r2SCAN gives C on Si's site next to interstitial Co in diamond cubic Si in Fd-3m (charge 0, C2v symmetry, atom: the defect's C, with 4 Si as neighbours) (remark: further local modes may be missing) an ω$_E$ (stiffest axis, all other atoms clamped) of 588 cm⁻¹, a ν̃_E (intermediate-stiffness axis, all other atoms fixed) of 580 cm⁻¹ and an Einstein-oscillator wavenumber ν̃_E for one atom vibrating along its axis of smallest force constant in an otherwise rigid lattice of 549 cm⁻¹. r2SCAN predicts that nitrogen on the sulfur site (NS) in molybdenite (MoS$_2$) in P6$_3$/mmc (2H polytype, at the measured lattice, charge 0, C3v symmetry, atom: the defect's N, with 3 Mo as neighbours) has an ω$_E$ (stiffest axis, all other atoms clamped) of 566 cm⁻¹, a ν̃_E (intermediate-stiffness axis, all other atoms fixed) of 545 cm⁻¹ and an Einstein-oscillator wavenumber ν̃_E for one atom vibrating along its axis of smallest force constant in an otherwise rigid lattice of 538 cm⁻¹. RPBE at r²SCAN's lattice predicts that the complex formed by oxygen on the carbon site and germanium on the silicon site (OC–GeSi) in 4H-CSi (4H polytype, charge 0, C1 symmetry, atom: the defect's O, with 2 Si as neighbours) has an ω$_E$ (stiffest axis, all other atoms clamped) of 734 cm⁻¹. HSE06 at r²SCAN's lattice predicts that the complex formed by interstitial copper and carbon on the oxygen site (Cu$_{\mathrm{i}}$–C$_{\mathrm{O}}$) in monoclinic HfO$_2$ (charge 0, at a 4-fold site of O, C1 symmetry, atom: the defect's C, with 1 Cu, 4 Hf and 4 O as neighbours) has an ω$_E$ (stiffest axis, all other atoms clamped) of 757 cm⁻¹.